Computed values

| formula | system | method | remark | electric quadrupole coupling constant C_Q of the O-17 nucleus [MHz] |
|---|---|---|---|---|
| amorphous InGaZnO4 | O atom (bonded to 1 In, 1 Ga and 2 Zn; 3.98 Å from the defect) at an O vacancy holding one H (charge +1; as H on metal; the missing O was bonded to 1 In, 2 Ga and 1 Zn; nearest metals Zn at 2.0 Å, Ga at 2.2 Å, In at 2.3 Å, Zn at 3.3 Å and Ga at 3.4 Å) | LAK on r²SCAN geometries | such values missed their lab check; a learned potential made the glass; includes a lasting rearrangement of the glass; the sign means little, as η is near 1 | 1.14 |